Computed values

monoclinic O4 Sr1 Te1 (P2/c, no. 13)
functional: HSE06
theoretical minimum direct band gap: 3.900 eV

H4 Ni1 Rb2, thin (100)-oriented layer, roughly 9 angstroms thick, using the ordered phase's crystallographic axes
functional: HSE12
ionisation energy: 4.90 eV

hexagonal As1 Au1 N2 V4 (P-6m2, no. 187), (11-20) face, slab thickness = 4.5 Å
functional: r²SCAN
surface energy per unit area: 1.77 J/m^2

tetragonal Ga1 Nb1 (I41/amd, no. 141)
functional: HSE06
theoretical energy gap: 0.00 eV

trigonal Co3 Ru1 (P-3m1, no. 164), (10-10) face, slab thickness = 4.4 Å
functional: r²SCAN
average nearest-neighbor distance: 2.421 Å
distance between the top and bottom atomic planes of the slab: 2.946 Å
minimum nearest-neighbour distance: 2.376 Å

GeS2 (I-42d), Ru substituting for Ge, 1 in 10
functional: r2SCANh
theoretical max. energy gap near E_F: 1.384 eV
theoretical HOMO-LUMO energy gap ΔE_HL: 1.384 eV
expt.: undoped GeS2 (amorphous): optical gap = 3.07 eV (298 K, Tauc gap)

rhombohedral Ga1 Ni2 Sc4 Zn1 (R-3m, no. 166), (10-10) face, slab thickness = 5.3 Å
functional: PET-OMat-S (machine-learned potential)
surface energy per unit area: 1.30 J/m^2

rhombohedral F6 Rh1 Zn1 (R-3, no. 148), substitutional Bi on the Rh site (Bi_Rh), on 1 of 4 sublattice sites
functional: r²SCAN
net μ_spin per cell: 3.994 μ_B
highest spin moment of any atom: 0.757 μ_B

rhombohedral Bi1 Mg2 O6 Y1 (R3, no. 146), substitutional Sn on the Bi site (Sn_Bi), on 1 of 4 sublattice sites
functional: r2SCAN+rVV10
net μ_spin per cell: 1 μ_B
highest spin moment of any atom: 0.175 μ_B

orthorhombic H1 N1 Sr1 (Cmcm, no. 63), (110) face, slab thickness = 12.0 Å
functional: HSE06
distance between the top and bottom atomic planes of the slab: 11.20 Å
minimum nearest-neighbour distance: 1.031 Å

Pt3AuAs8 (R-3), neutral As vacancy (next to 1 As and 3 Pt), 24-atom cell
functional: PBEsol
average DOS within approximately ±0.4 eV of the Fermi level: 0.307 states/eV per atom

tetragonal C4 Nb1 Ti4 (I4/m, no. 87), substitutional Si on the C site (Si_C), on 1 of 16 sublattice sites
functional: BEEF-vdW
remark: doubtful: it includes the strain energy of another functional's geometry
substitutional energy: 3.10 eV

orthorhombic Sb1 Sc4 Te3 (Pmm2, no. 25)
functional: r2SCAN+SOC
average DOS within approximately ±0.4 eV of the Fermi level: 0.598 states/eV per atom

monoclinic Br2 Cl2 Li1 Mn1 Na1 (Pm, no. 6)
functional: HSE06
net magnetic moment μ: 0.71 μ_B/atom

orthorhombic Al5 Ru6 W1 (Cmmm, no. 65)
functional: r²SCAN
a-axis lattice constant: 4.256 Å
b-axis lattice constant: 12.71 Å
cell length c: 6.004 Å

monoclinic Br2 Cl6 Nb1 Ta1 (C2, no. 5)
functional: HSE06+D3
average nearest-neighbor distance around Nb (CN = 6): 2.467 Å
average nearest-neighbor distance around Ta (CN = 6): 2.449 Å

orthorhombic Al1 Ca1 Ga2 (Pnma, no. 62)
functional: PBEsol
bulk elastic modulus: 57 GPa

Na2CdSiSe4 (I-4), (100) surface, 13.4 Å film
functional: HSE06
theoretical minimum direct band gap: 2.971 eV

Te8 Ti3 Zr1, free-standing 2D crystal
functional: r²SCAN
E_vac − E_F: 4.99 eV

orthorhombic As1 Bi2 Ga5 In1 Sb3 (Pmm2, no. 25)
functional: PBEsol
mean atomic volume: 29.5 Å3/atom

V6NiPt3 (Amm2)
functional: SOGGA
remark: doubtful: a label or description may not fit the structure that was computed
energy relative to the composition-weighted average of V3Ni2 and V3Pt2 in their I4/mmm forms: 1.046 meV atom⁻¹

Cd2Zn3S2Te3 (Cm), In substituting for Cd (next to 4 Te), 1 in 6
functional: TASK
remark: doubtful: the moment doesn't fit the electron count, so bands are partly filled on this k-mesh
net μ_spin per cell: 0.778 μ_B
highest spin moment of any atom: 0.151 μ_B

In2Ga2N3As (Cm), (010) surface, 8.5 Å film
functional: PET-OMat-S (machine-learned potential)
surface energy per unit area: 0.48 J/m^2

monoclinic In1 Na5 S4 (P21/m, no. 11), neutral S self-interstitial (S_i), supercell size: 40 atoms
functional: r²SCAN
maximum host-atom displacement: 1.117 Å